Simulation summary

r²SCAN+rVV10 run on C14H16N8O4Pt in #2 finished: cohesive energy E_c including the spin-orbit interaction = 4.79 eV per atom
r²SCAN+rVV10 run on C12H14Cl4N2Pt in #2 finished: cohesive energy E_c including the spin-orbit interaction = 4.63 eV per atom
r2SCAN meta-GGA run on RbNa2TaO4 in #121 finished: cohesive energy E_c including the spin-orbit interaction = 5.17 eV per atom
r2SCAN meta-GGA run on Li2IrO4 in #12 finished: cohesive energy E_c including the spin-orbit interaction = 4.37 eV per atom
r²SCAN+rVV10 run on C12H14Cl4N4O2Pt in #2 finished: cohesive energy E_c including the spin-orbit interaction = 4.67 eV per atom
r²SCAN+rVV10 run on Rb2Ta3Cl9 in C2/m finished: cohesive energy E_c including the spin-orbit interaction = 4.44 eV per atom
r2SCAN meta-GGA run on Ti2Ta in #2 finished: cohesive energy E_c including the spin-orbit interaction = 5.54 eV per atom
r²SCAN+rVV10 run on C6H10Cl4N2Pt in #14 finished: cohesive energy E_c including the spin-orbit interaction = 4.14 eV per atom
r2SCAN meta-GGA run on Ca5Ta4O15 in #164 finished: cohesive energy E_c including the spin-orbit interaction = 6.70 eV per atom
r²SCAN+rVV10 run on RbCu2HfCl8 in P-1 finished: cohesive energy E_c including the spin-orbit interaction = 3.75 eV per atom
r2SCAN meta-GGA run on TaNb3(PO4)6 in R3 finished: cohesive energy E_c including the spin-orbit interaction = 6.00 eV per atom
r²SCAN+rVV10 run on C6H8F12N4Ta2 in #14 finished: cohesive energy E_c including the spin-orbit interaction = 5.04 eV per atom
r²SCAN+rVV10 run on K2TaCl4F2 in #12 finished: cohesive energy E_c including the spin-orbit interaction = 4.28 eV per atom
r2SCAN meta-GGA run on MgPt4 in #87 finished: cohesive energy E_c including the spin-orbit interaction = 4.87 eV per atom
r2SCAN meta-GGA run on CaIrF5 in #15 finished: cohesive energy E_c including the spin-orbit interaction = 4.52 eV per atom
r²SCAN+rVV10 run on Pt2TiS6 in #12 finished: cohesive energy E_c including the spin-orbit interaction = 4.57 eV per atom
r2SCAN meta-GGA run on KIrS2 in #166 finished: cohesive energy E_c including the spin-orbit interaction = 4.15 eV per atom
r2SCAN meta-GGA run on Zn2BeWN4 in #31 finished: cohesive energy E_c including the spin-orbit interaction = 4.76 eV per atom
r²SCAN+rVV10 run on PtF5 in #15 finished: cohesive energy E_c including the spin-orbit interaction = 3.02 eV per atom
r2SCAN meta-GGA run on IrPt8 in #139 finished: cohesive energy E_c including the spin-orbit interaction = 5.25 eV per atom
r2SCAN meta-GGA run on Li2OsO4 in P-1 finished: cohesive energy E_c including the spin-orbit interaction = 4.82 eV per atom
r2SCAN meta-GGA run on ZnPt(CN)6 in #225 finished: cohesive energy E_c including the spin-orbit interaction = 5.50 eV per atom
r2SCAN meta-GGA run on ZnIrTaO6 in #102 finished: cohesive energy E_c including the spin-orbit interaction = 5.45 eV per atom
r2SCAN meta-GGA run on LiMgIrCl6 in #163 finished: cohesive energy E_c including the spin-orbit interaction = 3.40 eV per atom